Calculated properties

formula & case & theory & remark & standard Gibbs energy change (ΔG°, 25 °C) [kJ mol⁻¹] \\
\hline
aqueous conversion of [FeCl2(OH)(H2O)2] (distorted trigonal bipyramidal, sextet) to [FeCl2(OH)(H2O)3] (octahedral, sextet) & H₂O(l) used to balance the equation & r²SCAN-D4/SMD//B3LYP-D4 with no outer waters & not checked against measurements & 6.2 \\
aqueous conversion of [Ru(HO2)2(H2O)4]²⁺ (octahedral, singlet, ligand bound by 2 O, protonated at O ×2) to [Ru(HO2)2(H2O)4]²⁺ (octahedral, triplet, ligand bound by 2 O, protonated at O ×2) & ligand, in any protonation state: peroxide & ωB97M-V/SMD//B3LYP-D4 with no outer waters & not checked against measurements & 16.7 \\
the aqueous conversion of [Si(C2H4NO2)(OH)3] (trigonal bipyramidal, singlet, ligand bound by 1 O on N and 1 carbonyl O, protonated at amide N) to [Si(C2H4NO2)(OH)3] (tetrahedral, singlet, ligand bound by 1 O on N, protonated at amide N) & ligand, in any protonation state: acetohydroxamate & LC-ωPBE-D3(BJ)/SMD//B3LYP-D4 with no outer waters & not checked against measurements & 8.6 \\
aqueous conversion of [TaO(C4H5O4)(OH)2(H2O)2] (distorted octahedral, singlet, ligand bound by 1 carboxyl O, protonated at carboxyl O) to [Ta(C4H5O4)(OH)4] (octahedral, singlet, ligand bound by 2 carboxyl O, protonated at carboxyl O) & balanced by liquid water; ligand, in any protonation state: succinate & r²SCAN-D4/SMD//B3LYP-D4 with no outer waters & not checked against measurements & 4.5 \\
aqueous conversion of [Hf(C2H2O3)(OH)2(H2O)3] (pentagonal bipyramidal, singlet, ligand bound by 1 alcohol O and 1 carboxyl O) to [Hf(C2H3O3)(OH)3(H2O)] (octahedral, singlet, ligand bound by 1 alcohol OH and 1 carboxyl O, protonated at coordinated alcohol O) & balanced by liquid water; ligand, in any protonation state: glycolate & ωB97M-V/SMD//B3LYP-D4 with no outer waters & not checked against measurements & -12.7 \\
aqueous conversion of [Ga(C6H6O7)(H2O)4]⁺ (octahedral, singlet, ligand bound by 1 alcohol O and 1 carboxyl O, protonated at carboxyl O ×2) to [Ga(C6H6O7)(H2O)3]⁺ (octahedral, singlet, ligand bound by 1 alcohol OH and 2 carboxyl O, protonated at carboxyl O and coordinated alcohol O) & balanced by liquid water; ligand, in any protonation state: citrate & ωB97M-V/SMD//B3LYP-D4 with no outer waters & not checked against measurements & -2.6 \\
aqueous conversion of [Ce(C3H3O4)(OH)(H2O)6]²⁺ (square antiprismatic, singlet, ligand bound by 1 carboxyl O, protonated at carboxyl O) to [Ce(C3H2O4)(H2O)7]²⁺ (tricapped trigonal prismatic, singlet, ligand bound by 2 carboxyl O) & balanced by liquid water; ligand, in any protonation state: malonate & LC-ωPBE-D3(BJ)/SMD//B3LYP-D4 with no outer waters & not checked against measurements & 23.7 \\
aqueous conversion of [Zr(C2O4)(H2O)6]²⁺ (dodecahedral, singlet, ligand bound by 2 carboxyl O) to [Zr(C2O4)(H2O)5]²⁺ (capped trigonal prismatic, singlet, ligand bound by 2 carboxyl O) & balanced by liquid water; ligand, in any protonation state: oxalate & r²SCAN-D4/SMD//B3LYP-D4 with no outer waters & not checked against measurements & 14.4 \\
the aqueous conversion of [In(C5H7O2)(OH)(H2O)3]⁺ (octahedral, singlet, ligand bound by 2 carbonyl O) to [In(C5H7O2)(OH)(H2O)4]⁺ (pentagonal bipyramidal, singlet, ligand bound by 2 carbonyl O) & balanced by liquid water; ligand, in any protonation state: acetylacetonate & LC-ωPBE-D3(BJ)/SMD//B3LYP-D4 with no outer waters & not checked against measurements & 24.9 \\
aqueous conversion of [ZnF2(H2O)4] (octahedral, singlet) to [ZnF2(H2O)2] (tetrahedral, singlet) & H₂O(l) used to balance the equation & ωB97M-V/SMD//B3LYP-D4 with no outer waters & not checked against measurements & -6.1 \\
aqueous conversion of [Ce(C2H3O2)(OH)(H2O)5]⁺ (distorted dodecahedral, doublet, ligand bound by 2 carboxyl O) to [Ce(C2H3O2)(OH)(H2O)4]⁺ (pentagonal bipyramidal, doublet, ligand bound by 2 carboxyl O) & balanced by liquid water; ligand, in any protonation state: acetate & PBE0-D3(BJ)/SMD//B3LYP-D4 with no outer waters & not checked against measurements & -4.2 \\
aqueous conversion of [Cr(C2H7NO)(H2O)5]³⁺ (octahedral, quartet, ligand bound by 1 alcohol O, protonated at amine N) to [Cr(C2H7NO)(H2O)4]³⁺ (octahedral, quartet, ligand bound by 1 alcohol OH and 1 amine N, protonated at coordinated alcohol O) & balanced by liquid water; ligand, in any protonation state: ethanolamine & LC-ωPBE-D3(BJ)/SMD//B3LYP-D4 with no outer waters & not checked against measurements & -3.2 \\
aqueous conversion of [Ce(C2H3O2)2(H2O)6]⁺ (capped square antiprismatic, doublet, ligand bound by 3 carboxyl O) to [Ce(C2H3O2)2(H2O)5]⁺ (tricapped trigonal prismatic, doublet, ligand bound by 4 carboxyl O) & balanced by liquid water; ligand, in any protonation state: acetate & r²SCAN-D4/SMD//B3LYP-D4 with no outer waters & not checked against measurements; Ce's f orbital was held fixed, which can move it by several kJ/mol & -1.3 \\
the aqueous conversion of [Cu(C7H6N2)(OH)(H2O)4]⁺ (octahedral, doublet, ligand bound by 1 ring N, protonated at ring N) to [Cu(C7H6N2)(OH)(H2O)3]⁺ (square pyramidal, doublet, ligand bound by 1 ring N, protonated at ring N) & balanced by liquid water; ligand, in any protonation state: benzimidazole & LC-ωPBE-D3(BJ)/SMD//B3LYP-D4 with no outer waters & not checked against measurements & -9.7 \\
aqueous conversion of [As(H2PO4)(OH)2] (trigonal pyramidal, singlet, ligand bound by 1 phosphoryl O, protonated at phosphoryl O ×2) to [As(H2PO4)(OH)2(H2O)] (seesaw, singlet, ligand bound by 1 phosphoryl O, protonated at phosphoryl O ×2) & balanced by liquid water; ligand, in any protonation state: phosphate & PBE0-D3(BJ)/SMD//B3LYP-D4 with no outer waters & not checked against measurements & 15.5 \\
aqueous conversion of [Zn(C2H2N3)(H2O)5]⁺ (octahedral, singlet, ligand bound by 1 ring N) to [Zn(C2H3N3)(OH)(H2O)3]⁺ (trigonal bipyramidal, singlet, ligand bound by 1 ring N, protonated at ring N) & balanced by liquid water; ligand, in any protonation state: 1,2,3-triazole & ωB97M-V/SMD//B3LYP-D4 with no outer waters & not checked against measurements & 16.7 \\
aqueous conversion of [Cu(C2H4NO2)2(H2O)] (square pyramidal, doublet, ligand bound by 2 amine N and 2 carboxyl O) to [Cu(C2H4NO2)2] (square planar, doublet, ligand bound by 2 amine N and 2 carboxyl O) & balanced by liquid water; ligand, in any protonation state: glycinate & r²SCAN-D4/SMD//B3LYP-D4 with no outer waters & not checked against measurements & 1.4 \\
aqueous conversion of [Ta(C2H4NO2)(OH)4] (distorted octahedral, singlet, ligand bound by 1 O on N and 1 carbonyl O, protonated at amide N) to [TaO(C2H4NO2)(OH)2(H2O)] (octahedral, singlet, ligand bound by 1 O on N and 1 carbonyl O, protonated at amide N) & balanced by liquid water; ligand, in any protonation state: acetohydroxamate & ωB97M-V/SMD//B3LYP-D4 with no outer waters & not checked against measurements & 4.2 \\
aqueous conversion of [Hg(C2H3N3)(H2O)5]²⁺ (octahedral, singlet, ligand bound by 1 ring N, protonated at ring N) to [Hg(C2H3N3)(H2O)3]²⁺ (tetrahedral, singlet, ligand bound by 1 ring N, protonated at ring N) & balanced by liquid water; ligand, in any protonation state: 1,2,4-triazole & LC-ωPBE-D3(BJ)/SMD//B3LYP-D4 with no outer waters & not checked against measurements & -11.8 \\
the aqueous conversion of [YF4(H2O)3]⁻ (distorted capped trigonal prismatic, singlet) to [YF4(H2O)]⁻ (trigonal bipyramidal, singlet) & balanced by liquid water & LC-ωPBE-D3(BJ)/SMD//B3LYP-D4 with no outer waters & not checked against measurements & -18.3 \\
the aqueous conversion of [Hf(OH)2(H2O)6]²⁺ (dodecahedral, singlet) to [Hf(OH)2(H2O)5]²⁺ (pentagonal bipyramidal, singlet) & balanced by liquid water & ωB97M-V/SMD//B3LYP-D4 with no outer waters & not checked against measurements & -10.1 \\
aqueous conversion of [Fe(C2H5O7P2)(OH)(H2O)3]⁻ (octahedral, sextet, ligand bound by 2 phosphoryl O, protonated at alcohol O and phosphoryl O) to [Fe(C2H6O7P2)(OH)2(H2O)2]⁻ (octahedral, sextet, ligand bound by 2 phosphoryl O, protonated at alcohol O and phosphoryl O ×2) & balanced by liquid water; ligand, in any protonation state: 1-hydroxyethane-1,1-diphosphonate & PBE0-D3(BJ)/SMD//B3LYP-D4 with no outer waters & not checked against measurements & 22.6 \\
aqueous-phase transformation of the distorted octahedral complex [TaO(OH)$_3$(H$_2$O)$_2$] into the trigonal bipyramidal complex [Ta(OH)$_5$] (both singlets) & H₂O(l) used to balance the equation & ωB97M-V/SMD//B3LYP-D4 with no outer waters & not checked against measurements & 4.1 \\
aqueous conversion of [NbO(C2H4NO2)(OH)2(H2O)] (distorted octahedral, singlet, ligand bound by 1 amine N and 1 carboxyl O) to [NbO(C2H4NO2)(OH)2] (square pyramidal, singlet, ligand bound by 1 amine N and 1 carboxyl O) & balanced by liquid water; ligand, in any protonation state: glycinate & ωB97M-V/SMD//B3LYP-D4 with no outer waters & not checked against measurements & 12.2 \\
aqueous conversion of [Ce(NO3)(H2O)8]²⁺ (capped square antiprismatic, doublet, ligand bound by 1 O) to [Ce(NO3)(H2O)6]²⁺ (dodecahedral, doublet, ligand bound by 2 O) & balanced by liquid water; ligand, in any protonation state: nitrate & PBE0-D3(BJ)/SMD//B3LYP-D4 with no outer waters & not checked against measurements & -15.4 \\
aqueous conversion of [Zn(C4H5O6)(H2O)4]⁺ (octahedral, singlet, ligand bound by 1 alcohol OH and 1 carboxyl O, protonated at alcohol O, carboxyl O and coordinated alcohol O) to [Zn(C4H5O6)(H2O)3]⁺ (trigonal bipyramidal, singlet, ligand bound by 1 alcohol OH and 1 carboxyl O, protonated at alcohol O, carboxyl O and coordinated alcohol O) & balanced by liquid water; ligand, in any protonation state: L-tartrate & r²SCAN-D4/SMD//B3LYP-D4 with no outer waters & not checked against measurements & 20.4 \\
aqueous conversion of [Sc(C4H4O6)(H2O)4]⁺ (pentagonal bipyramidal, singlet, ligand bound by 1 alcohol OH and 2 carboxyl O, protonated at alcohol O and coordinated alcohol O) to [Sc(C4H4O6)(H2O)3]⁺ (octahedral, singlet, ligand bound by 1 alcohol OH and 2 carboxyl O, protonated at alcohol O and coordinated alcohol O) & balanced by liquid water; ligand, in any protonation state: L-tartrate & PBE0-D3(BJ)/SMD//B3LYP-D4 with no outer waters & not checked against measurements & 7.1 \\
the aqueous conversion of [GeCl(OH)3] (tetrahedral, singlet) to [GeCl(OH)3(H2O)] (trigonal bipyramidal, singlet) & balanced by liquid water & LC-ωPBE-D3(BJ)/SMD//B3LYP-D4 with no outer waters & not checked against measurements & 20.3 \\
aqueous conversion of [MoO2(C2H3O2)(OH)(H2O)2] (distorted octahedral, singlet, ligand bound by 1 carboxyl O) to [MoO2(C2H3O2)(OH)] (trigonal bipyramidal, singlet, ligand bound by 2 carboxyl O) & balanced by liquid water; ligand, in any protonation state: acetate & LC-ωPBE-D3(BJ)/SMD//B3LYP-D4 with no outer waters & not checked against measurements & -7.8 \\
aqueous conversion of [RuO2F2(OH)]⁻ (trigonal bipyramidal, triplet) to [RuO2F2(OH)]⁻ (trigonal bipyramidal, singlet) & - & ωB97M-V/SMD//B3LYP-D4 with 12 explicit outer waters and a learned potential's vibrations & not checked against measurements; unsure by about 10 kJ/mol & 32.0 \\
the aqueous conversion of [Pt(C6H5N3)(OH)(H2O)2]⁺ (square planar, singlet, ligand bound by 1 ring N, protonated at ring N) to [Pt(C6H4N3)(H2O)3]⁺ (square planar, singlet, ligand bound by 1 ring N) & balanced by liquid water; ligand, in any protonation state: benzotriazole & LC-ωPBE-D3(BJ)/SMD//B3LYP-D4 with no outer waters & not checked against measurements & 15.4 \\
aqueous conversion of [Ba(C2O4)(H2O)8] (tricapped trigonal prismatic, singlet, ligand bound by 1 carboxyl O) to [Ba(C2O4)(H2O)5] (capped trigonal prismatic, singlet, ligand bound by 2 carboxyl O) & balanced by liquid water; ligand, in any protonation state: oxalate & r²SCAN-D4/SMD//B3LYP-D4 with no outer waters & not checked against measurements & -5.8 \\